{"formula": "wurtzite GaN", "sg": "P63mc", "case": "F on N's site next to Li on Ga's site, in its lowest form at each charge", "xc": "HSE", "remark": "not checked against measurements", "transition level above valence band (+1/0) [eV]": 0.33, "pressure coefficient of the transition level's height above the valence band (+1/0) [meV/GPa]": -12, "pressure coefficient of the transition level's depth below the conduction band (+1/0) [meV/GPa]": 50}
{"formula": "rhombohedral YOF", "sg": "R-3m", "case": "P on O's site", "xc": "G₀W₀@r²SCAN + r²SCAN relaxation energies", "remark": "the host's gap may be too narrow; not converged with the cell's size; not checked against measurements", "transition level above valence band (+1/-1) [eV]": 3.86}
{"formula": "2H-tungsten disulfide", "sg": "P6_3/mmc", "case": "Mg_W defect", "xc": "G₀W₀@r²SCAN + r²SCAN+rVV10 relaxation energies", "remark": "a doubtful quasiparticle; not converged with the cell's size; not checked against measurements", "transition level above valence band (-1/-2) [eV]": 0.99}
{"formula": "α-alumina", "sg": "R-3c", "case": "Ru_i defect, total spin moment of 2 μB in the 0 charge state and 1 μB in the -1 charge state", "xc": "HSE", "remark": "the spin is unsure; one charge is never the lowest (negative U)", "transition level above valence band (0/-1) [eV]": 6.68, "transition level below conduction band (0/-1) [eV]": 1.44}
{"formula": "zinc-blende ZnSe", "sg": "F-43m", "case": "interstitial As", "xc": "r²SCAN with HSE06 band edges", "remark": "a lower state may be missing; a charge may not be stable; the host's gap may be too narrow", "transition level above valence band (+2/+1) [eV]": 0.34, "transition level below conduction band (+2/+1) [eV]": 2.08, "transition level above valence band (+1/0) [eV]": 1.44, "transition level below conduction band (+1/0) [eV]": 0.98, "transition level above valence band (0/-1) [eV]": 1.64, "transition level below conduction band (0/-1) [eV]": 0.78}
{"formula": "tantalum(V) nitride", "sg": "Cmcm", "case": "Ge_Ta defect, 8f Wyckoff site, 6 N neighbours, mean distance 2.09 Å", "xc": "r²SCAN with HSE06 band edges", "remark": "this method missed its lab check", "transition level above valence band (+3/+2) [eV]": 0.77, "transition level below conduction band (+3/+2) [eV]": 1.50}
{"formula": "vacancy of Hf beside a vacancy of S in free-standing monolayer 1T-HfS2", "xc": "HSE", "remark": "one charge is never the lowest in HSE06 (negative U); such values missed their lab check", "transition level above valence band (0/-1) [eV]": 1.98, "transition level below conduction band (0/-1) [eV]": 0.20, "transition level relative to the vacuum level (0/-1) [eV]": -5.07, "transition level above valence band (-1/-2) [eV]": 1.34, "transition level below conduction band (-1/-2) [eV]": 0.84, "transition level relative to the vacuum level (-1/-2) [eV]": -5.72}
{"formula": "disilicon dinitride oxide", "sg": "Cmc2_1", "case": "Zn_i defect", "xc": "DD-RSH-CAM", "remark": "a lower state may be missing; the host's gap may be too wide; this method missed its lab check", "transition level above valence band (+2/+1) [eV]": 3.95, "transition level below conduction band (+2/+1) [eV]": 4.16, "transition level above valence band (+1/0) [eV]": 4.59, "transition level below conduction band (+1/0) [eV]": 3.52, "transition level above valence band (0/-2) [eV]": 7.07, "transition level below conduction band (0/-2) [eV]": 1.03}
{"formula": "vacancy–substitutional complex V_S–Fe_Mo in a freestanding 2H-MoS2 sheet", "xc": "r²SCAN+rVV10+SOC", "remark": "such values missed their lab check", "transition level above valence band (+1/0) [eV]": 0.17, "transition level below conduction band (+1/0) [eV]": 1.56, "transition level relative to the vacuum level (+1/0) [eV]": -5.96, "transition level above valence band (0/-1) [eV]": 1.24, "transition level below conduction band (0/-1) [eV]": 0.48, "transition level relative to the vacuum level (0/-1) [eV]": -4.88}
{"formula": "zinc-blende SiGe", "sg": "F-43m", "case": "Zn_Si defect, ordered alloy, lowest-energy configuration for each charge state", "xc": "DD-r²SCAN", "remark": "not checked against measurements", "transition level above valence band (0/-1) [eV]": 0.14, "pressure coefficient of the transition level's height above the valence band (0/-1) [meV/GPa]": -2, "pressure coefficient of the transition level's depth below the conduction band (0/-1) [meV/GPa]": -15}
{"formula": "CuAu-I ordered InGaAs2", "sg": "P-4m2", "case": "Ir_Ga defect, total spin moment of 1 μB in the +1 charge state and 2 μB in the 0 charge state", "xc": "HSE", "remark": "the spin is unsure", "transition level above valence band (+1/0) [eV]": 0.39, "transition level below conduction band (+1/0) [eV]": 0.23}
{"formula": "free-standing h-BN monolayer with an B adatom", "xc": "HSE", "remark": "such values missed their lab check", "transition level above valence band (+1/0) [eV]": 1.98, "transition level relative to the vacuum level (+1/0) [eV]": -4.59, "transition level above valence band (0/-1) [eV]": 4.36, "transition level relative to the vacuum level (0/-1) [eV]": -2.21}
{"formula": "diamond cubic silicon", "sg": "Fd-3m", "case": "F_i defect", "xc": "r²SCAN with HSE06 band edges", "remark": "a lower state may be missing", "transition level above valence band (+1/-1) [eV]": 0.79, "transition level below conduction band (+1/-1) [eV]": 0.35}
{"formula": "CuAu-ordered GaAlAs2", "sg": "P-4m2", "case": "Ba_Ga defect, atomically ordered alloy", "xc": "r²SCAN with HSE06 band edges", "remark": "this method missed its lab check", "transition level above valence band (0/-1) [eV]": 0.73, "transition level below conduction band (0/-1) [eV]": 1.12}
{"formula": "B1 magnesium oxide", "case": "Fe_Mg defect, ground-state structure at each charge state q", "xc": "r²SCAN", "remark": "not checked against measurements", "transition level above valence band (0/-1) [eV]": 5.06, "pressure coefficient of the transition level's height above the valence band (0/-1) [meV/GPa]": 18, "pressure coefficient of the transition level's depth below the conduction band (0/-1) [meV/GPa]": 43}
{"formula": "β-silicon nitride", "sg": "P6_3/m", "case": "Ta_i defect", "xc": "HSE", "remark": "a lower state may be missing; spin-orbit coupling matters here, and is left out; less sure for a partly filled d or f shell; the host's gap may be too narrow; this method missed its lab check", "transition level above valence band (0/-1) [eV]": 5.20, "transition level below conduction band (0/-1) [eV]": 0.57}
{"formula": "an adatom of W on free-standing monolayer WSe2 (2H) under 2% biaxial tension", "xc": "HSE", "remark": "the same atoms are lower as another defect; such values missed their lab check", "transition level above valence band (-1/-2) [eV]": 2.04, "transition level below conduction band (-1/-2) [eV]": -0.25, "transition level relative to the vacuum level (-1/-2) [eV]": -3.52}
{"formula": "YAG (Y3Al5O12)", "sg": "Ia-3d", "case": "As on O's site", "xc": "G₀W₀@r²SCAN + r²SCAN relaxation energies", "remark": "the host's gap may be too narrow; not converged with the cell's size; not checked against measurements", "transition level above valence band (+1/0) [eV]": 4.16, "transition level above valence band (0/-1) [eV]": 4.56}
{"formula": "S-substitutional Te in freestanding ML 1T-SnS2", "xc": "dielectric-dependent range-separated hybrid r²SCAN", "remark": "one charge is never the lowest in HSE06 (negative U); such values missed their lab check", "transition level above valence band (+2/+1) [eV]": 0.87, "transition level below conduction band (+2/+1) [eV]": 2.71, "transition level relative to the vacuum level (+2/+1) [eV]": -7.15, "transition level above valence band (+1/0) [eV]": 0.79, "transition level below conduction band (+1/0) [eV]": 2.80, "transition level relative to the vacuum level (+1/0) [eV]": -7.24}
{"formula": "N on Se's site beside a vacancy of Se across the layer in free-standing monolayer 2H-MoSe2", "xc": "dielectric-dependent range-separated hybrid r²SCAN", "remark": "such values missed their lab check", "transition level above valence band (+1/0) [eV]": 0.84, "transition level below conduction band (+1/0) [eV]": 1.60, "transition level relative to the vacuum level (+1/0) [eV]": -5.15, "transition level above valence band (0/-1) [eV]": 1.64, "transition level below conduction band (0/-1) [eV]": 0.80, "transition level relative to the vacuum level (0/-1) [eV]": -4.35}
{"formula": "monoclinic hafnium oxide", "case": "Sn_Hf defect, total spin moment of 0 μB in the 0 charge state and 1 μB in the -1 charge state", "xc": "r²SCAN", "remark": "one charge is never the lowest (negative U); this method missed its lab check", "transition level above valence band (0/-1) [eV]": 4.01, "transition level below conduction band (0/-1) [eV]": 0.57}
{"formula": "ferroelectric orthorhombic zirconia", "case": "Ag_i defect", "xc": "r²SCAN with HSE06 band edges", "remark": "a lower state may be missing; less sure for a partly filled d or f shell; the carriers may be the host's own; the host's gap may be too narrow", "transition level above valence band (+3/+2) [eV]": 0.99, "transition level below conduction band (+3/+2) [eV]": 4.51, "transition level above valence band (+2/+1) [eV]": 1.44, "transition level below conduction band (+2/+1) [eV]": 4.06, "transition level above valence band (+1/-1) [eV]": 4.21, "transition level below conduction band (+1/-1) [eV]": 1.29}
{"formula": "diamond (carbon)", "case": "nearest-neighbor O_C–Al_C pair, ground-state structure at each charge state q", "xc": "DD-r²SCAN", "transition level above valence band (+1/0) [eV]": 1.04, "pressure coefficient of the transition level's height above the valence band (+1/0) [meV/GPa]": 7, "pressure coefficient of the transition level's depth below the conduction band (+1/0) [meV/GPa]": -1}
{"formula": "w-aluminum nitride", "case": "H_i defect, total magnetic moment 0 μB for q = +1 and 1 μB for q = 0, metastable configuration at q = 0", "xc": "r²SCAN", "remark": "one charge is never the lowest (negative U); this method missed its lab check", "transition level above valence band (+1/0) [eV]": 4.38, "transition level below conduction band (+1/0) [eV]": 0.52}
{"formula": "α-quartz SiO2", "sg": "P3221", "case": "P on Si's site next to a vacancy of O, in its lowest form at each charge", "xc": "DD-r²SCAN", "remark": "its two charges lie on unlike sites or axes; not checked against measurements", "transition level above valence band (+1/0) [eV]": 7.34, "pressure coefficient of the transition level's height above the valence band (+1/0) [meV/GPa]": 96, "pressure coefficient of the transition level's depth below the conduction band (+1/0) [meV/GPa]": 33}
{"formula": "wurtzite zinc oxide", "case": "Mn_Zn defect, ground-state structure at each charge state q", "xc": "HSE", "remark": "not checked against measurements", "transition level above valence band (+1/0) [eV]": 1.10, "pressure coefficient of the transition level's height above the valence band (+1/0) [meV/GPa]": 5, "pressure coefficient of the transition level's depth below the conduction band (+1/0) [meV/GPa]": 12}
{"formula": "free-standing SnO monolayer with Zn at the Sn site", "xc": "rev-vdW-DF2", "remark": "such values missed their lab check", "transition level above valence band (0/-1) [eV]": 2.75, "transition level below conduction band (0/-1) [eV]": 0.30, "transition level relative to the vacuum level (0/-1) [eV]": -2.83}
{"formula": "freestanding 1T-ZrS2 monolayer with one Bi adatom", "xc": "r²SCAN+rVV10+SOC", "remark": "its spin or shape changed in this method; such values missed their lab check", "transition level above valence band (+2/+1) [eV]": 0.40, "transition level below conduction band (+2/+1) [eV]": 1.10, "transition level relative to the vacuum level (+2/+1) [eV]": -6.36, "transition level above valence band (+1/0) [eV]": 1.28, "transition level below conduction band (+1/0) [eV]": 0.22, "transition level relative to the vacuum level (+1/0) [eV]": -5.48}
{"formula": "rutile titanium dioxide", "case": "Y_Ti defect", "xc": "DD-RSH-CAM", "remark": "this method missed its lab check", "transition level above valence band (+1/-1) [eV]": 0.94, "transition level below conduction band (+1/-1) [eV]": 3.15}
{"formula": "zinc-blende indium arsenide", "case": "H_i defect", "xc": "DD-RSH-CAM + a hydrogenic model with r²SCAN's band mass", "remark": "spin-orbit coupling matters here, and is left out; this method missed its lab check", "transition level above valence band (+1/0) [eV]": 0.53, "transition level below conduction band (+1/0) [eV]": 0.00}
{"formula": "ferroelectric lithium tantalate", "sg": "R3c", "case": "Al_Ta defect", "xc": "HSE", "remark": "a charge may not be stable; the host's gap is unsure", "transition level above valence band (+3/+2) [eV]": 1.11, "transition level below conduction band (+3/+2) [eV]": 4.37, "transition level above valence band (+2/+1) [eV]": 1.31, "transition level below conduction band (+2/+1) [eV]": 4.18}
{"formula": "interstitial O in amorphous In-Ga-Zn oxide (In:Ga:Zn = 1:1:2)", "case": "at a site where it rests at charge 0 as a peroxide ion, with O bonded to Ga at 1.94 Å, Zn at 1.98 Å, Zn at 2.24 Å, and O bonded to Zn at 2.09 Å, Zn at 2.22 Å", "xc": "HSE", "remark": "a learned potential made the glass; not checked against measurements, and a related check on crystals missed; one site in one model", "transition level above valence band (0/-2) [eV]": 1.36}